Calculated properties

According to r2SCAN, Y3Mg3CuAuZn [P-6, No. 174] has a field gradient Vzz (Y) of 3.83 ×10²¹ V/m², a field gradient's asymmetry (Y) of 0.38, a field gradient Vzz (Mg) of 0.17 ×10²¹ V/m², a field gradient's asymmetry (Mg) of 0.87, a quadrupole coupling size (Mg) of 0.811 MHz and a highest NQR line (Mg) of 0.219 MHz.
According to r2SCAN, Rb2HgCdF6 [Fm-3m, No. 225] has a field gradient Vzz (Rb) of 0.00 ×10²¹ V/m², a field gradient Vzz (Hg) of 0.00 ×10²¹ V/m², a field gradient Vzz (Cd) of 0.00 ×10²¹ V/m², a field gradient Vzz (F) of 9.52 ×10²¹ V/m² and a field gradient's asymmetry (F) of 0.00.
At the r2SCAN level, Ti6Ir5Pd [C2/m] shows a field gradient Vzz (Pd) of 7.04 ×10²¹ V/m², a field gradient's asymmetry (Pd) of 0.61, a quadrupole coupling size (Pd) of 112 MHz and a highest NQR line (Pd) of 31.7 MHz.
According to r2SCAN, MgZn2MnS4 [I-42m, No. 121] has a field gradient Vzz (S) of -3.89 ×10²¹ V/m², a field gradient's asymmetry (S) of 0.86, a quadrupole coupling size (S) of 6.53 MHz and a highest NQR line (S) of 3.65 MHz.
At the r2SCAN level, LaCuP2 [P4/nmm] shows a field gradient Vzz (La) of -2.23 ×10²¹ V/m², a field gradient's asymmetry (La) of 0.00, a quadrupole coupling size (La) of 11.1 MHz, a highest NQR line (La) of 2.38 MHz, a field gradient Vzz (Cu) of 0.87 ×10²¹ V/m² and a field gradient's asymmetry (Cu) of 0.00.
According to r2SCAN, ScMn6Ge6 [P6/mmm] has a field gradient Vzz (Sc) of -0.85 ×10²¹ V/m², a field gradient's asymmetry (Sc) of 0.00, a quadrupole coupling size (Sc) of 4.51 MHz, a highest NQR line (Sc) of 0.967 MHz, a field gradient Vzz (Mn) of -4.86 ×10²¹ V/m² and a field gradient's asymmetry (Mn) of 0.66.
According to r²SCAN+U+rVV10, nchwaningite (Mn2SiO3(OH)2·H2O) has a field gradient Vzz (Si) of -3.47 ×10²¹ V/m² and a field gradient's asymmetry (Si) of 0.40.
At the r2SCAN level, Gd2Ni2In [Cmmm, No. 65] shows a field gradient Vzz (Gd) of -2.98 ×10²¹ V/m², a field gradient's asymmetry (Gd) of 0.46, a quadrupole coupling size (Gd) of 91.6 MHz, a highest NQR line (Gd) of 47.4 MHz, a field gradient Vzz (Ni) of 5.43 ×10²¹ V/m² and a field gradient's asymmetry (Ni) of 0.68.
According to r2SCAN, SrCu2Sb2 [C2/m, No. 12] has a field gradient Vzz (Sr) of -0.75 ×10²¹ V/m², a field gradient's asymmetry (Sr) of 0.10, a quadrupole coupling size (Sr) of 5.52 MHz, a highest NQR line (Sr) of 0.919 MHz, a field gradient Vzz (Cu) of -2.08 ×10²¹ V/m² and a field gradient's asymmetry (Cu) of 0.69.
According to r²SCAN+U+rVV10, NaIn2VCl6 [Pnnm] has a field gradient Vzz (Na) of 0.055 ×10²¹ V/m², a field gradient's asymmetry (Na) of 0.90, a quadrupole coupling size (Na) of 0.139 MHz, a highest NQR line (Na) of 0.078 MHz, a field gradient Vzz (In) of -1.40 ×10²¹ V/m² and a field gradient's asymmetry (In) of 0.43.
According to r2SCAN, Ti3RhAl2N [Fd-3m, No. 227] has a field gradient Vzz (Ti) of -1.81 ×10²¹ V/m², a field gradient's asymmetry (Ti) of 0.98, a quadrupole coupling size (Ti) of 10.8 MHz, a highest NQR line (Ti) of 2.08 MHz, a field gradient Vzz (Rh) of 3.87 ×10²¹ V/m² and a field gradient's asymmetry (Rh) of 0.00.
At the r²SCAN+rVV10 level, CaGeTe2 [Pm] shows a field gradient Vzz (Ca) of -0.32 ×10²¹ V/m², a field gradient's asymmetry (Ca) of 0.84, a quadrupole coupling size (Ca) of 0.314 MHz, a highest NQR line (Ca) of 0.062 MHz, a field gradient Vzz (Ge) of -1.13 ×10²¹ V/m² and a field gradient's asymmetry (Ge) of 0.71.
At the r2SCAN level, BaCaZn2Ge2 [P-3m1, No. 164] shows a field gradient Vzz (Ge) of -2.66 ×10²¹ V/m², a field gradient's asymmetry (Ge) of 0.00, a quadrupole coupling size (Ge) of 12.6 MHz and a highest NQR line (Ge) of 2.10 MHz.
At the r2SCAN level, CuNb2Te4 [Pm, No. 6] shows a field gradient Vzz (Cu) of -1.40 ×10²¹ V/m², a field gradient's asymmetry (Cu) of 0.07, a quadrupole coupling size (Cu) of 7.46 MHz and a highest NQR line (Cu) of 3.73 MHz.
According to r²SCAN+rVV10, Rb3NpPu3S8 [R-3m, No. 166] has a field gradient Vzz (Rb) of -5.50 ×10²¹ V/m², a field gradient's asymmetry (Rb) of 0.40, a quadrupole coupling size (Rb) of 17.8 MHz and a highest NQR line (Rb) of 9.11 MHz.
According to r2SCAN, HfTiCu [P4/mmm, No. 123] has a field gradient Vzz (Hf) of -3.09 ×10²¹ V/m², a field gradient's asymmetry (Hf) of 0.00, a quadrupole coupling size (Hf) of 252 MHz, a highest NQR line (Hf) of 53.9 MHz, a field gradient Vzz (Ti) of 0.12 ×10²¹ V/m² and a field gradient's asymmetry (Ti) of 0.00.
At the r2SCAN level, AlTi2V2S8 [Imm2, No. 44] shows a field gradient Vzz (Al) of 0.53 ×10²¹ V/m², a field gradient's asymmetry (Al) of 0.91, a quadrupole coupling size (Al) of 1.89 MHz, a highest NQR line (Al) of 0.506 MHz, a field gradient Vzz (Ti) of -2.05 ×10²¹ V/m² and a field gradient's asymmetry (Ti) of 0.41.
At the r2SCAN level, La3InO6 [Cmc21, No. 36] shows a field gradient Vzz (In) of -9.78 ×10²¹ V/m², a field gradient's asymmetry (In) of 0.46, a quadrupole coupling size (In) of 183 MHz and a highest NQR line (In) of 29.9 MHz.
At the r²SCAN+rVV10 level, YBi3 [Pmm2, No. 25] shows a field gradient Vzz (Y) of -0.86 ×10²¹ V/m² and a field gradient's asymmetry (Y) of 0.51.
At the r2SCAN level, MgHf2P3 [P-3m1] shows a field gradient Vzz (Mg) of 0.12 ×10²¹ V/m², a field gradient's asymmetry (Mg) of 0.00, a quadrupole coupling size (Mg) of 0.566 MHz, a highest NQR line (Mg) of 0.170 MHz, a field gradient Vzz (Hf) of -1.98 ×10²¹ V/m² and a field gradient's asymmetry (Hf) of 0.00.
According to r²SCAN+rVV10, NaLiYCl5 [C2/c] has a field gradient Vzz (Na) of -1.03 ×10²¹ V/m², a field gradient's asymmetry (Na) of 0.84, a quadrupole coupling size (Na) of 2.60 MHz, a highest NQR line (Na) of 1.44 MHz, a field gradient Vzz (Li) of 0.027 ×10²¹ V/m² and a field gradient's asymmetry (Li) of 0.23.
According to r²SCAN+U, TlCe(CO3)2 [C2/c] has a field gradient Vzz (Tl) of -4.46 ×10²¹ V/m², a field gradient's asymmetry (Tl) of 0.65, a field gradient Vzz (C) of 2.89 ×10²¹ V/m² and a field gradient's asymmetry (C) of 0.20.
At the r2SCAN level, Sc2NiSi2 [C2/m, No. 12] shows a field gradient Vzz (Ni) of 2.22 ×10²¹ V/m², a field gradient's asymmetry (Ni) of 0.73, a quadrupole coupling size (Ni) of 8.68 MHz and a highest NQR line (Ni) of 4.71 MHz.
At the r²SCAN+U+rVV10 level, Cs2VI2Br4 [I4/mmm, No. 139] shows a field gradient Vzz (Cs) of 2.08 ×10²¹ V/m², a field gradient's asymmetry (Cs) of 0.54, a quadrupole coupling size (Cs) of 0.173 MHz, a highest NQR line (Cs) of 0.036 MHz, a field gradient Vzz (V) of 7.87 ×10²¹ V/m² and a field gradient's asymmetry (V) of 0.16.
At the r²SCAN+rVV10 level, La4AuAsTe2 [P2/m, No. 10] shows a field gradient Vzz (As) of 1.45 ×10²¹ V/m², a field gradient's asymmetry (As) of 0.40, a quadrupole coupling size (As) of 10.9 MHz and a highest NQR line (As) of 5.61 MHz.
According to r2SCAN, CuAgZn2 [P4/mmm, No. 123] has a field gradient Vzz (Zn) of 0.16 ×10²¹ V/m², a field gradient's asymmetry (Zn) of 0.50, a quadrupole coupling size (Zn) of 0.473 MHz and a highest NQR line (Zn) of 0.136 MHz.
At the r2SCAN level, Hf6NiSb2 [P-62m] shows a field gradient Vzz (Ni) of 5.36 ×10²¹ V/m², a field gradient's asymmetry (Ni) of 0.00, a quadrupole coupling size (Ni) of 21.0 MHz, a highest NQR line (Ni) of 10.5 MHz, a field gradient Vzz (Sb) of -1.20 ×10²¹ V/m² and a field gradient's asymmetry (Sb) of 0.00.
At the r2SCAN level, Ti4CrZn3 [P4/mmm, No. 123] shows a field gradient Vzz (Cr) of 3.59 ×10²¹ V/m², a field gradient's asymmetry (Cr) of 0.00, a quadrupole coupling size (Cr) of 13.0 MHz and a highest NQR line (Cr) of 6.51 MHz.
At the r2SCAN level, Ca3Pd2Ag [Cmmm, No. 65] shows a field gradient Vzz (Pd) of 1.26 ×10²¹ V/m², a field gradient's asymmetry (Pd) of 0.54, a quadrupole coupling size (Pd) of 20.0 MHz, a highest NQR line (Pd) of 5.71 MHz, a field gradient Vzz (Ag) of 0.87 ×10²¹ V/m² and a field gradient's asymmetry (Ag) of 0.35.
According to r²SCAN+U+rVV10, KTlFe2I8 [C2/m, No. 12] has a field gradient Vzz (Fe) of -0.77 ×10²¹ V/m² and a field gradient's asymmetry (Fe) of 0.22.
At the r2SCAN level, V2Rh2Pd [P4/mbm] shows a field gradient Vzz (V) of 3.84 ×10²¹ V/m², a field gradient's asymmetry (V) of 0.09, a quadrupole coupling size (V) of 4.83 MHz, a highest NQR line (V) of 1.03 MHz, a field gradient Vzz (Rh) of -2.16 ×10²¹ V/m² and a field gradient's asymmetry (Rh) of 0.67.
According to r2SCAN, TiRhIr4 [Cmmm, No. 65] has a field gradient Vzz (Ti) of 1.69 ×10²¹ V/m², a field gradient's asymmetry (Ti) of 0.61, a quadrupole coupling size (Ti) of 10.1 MHz, a highest NQR line (Ti) of 2.08 MHz, a field gradient Vzz (Rh) of -3.04 ×10²¹ V/m² and a field gradient's asymmetry (Rh) of 0.44.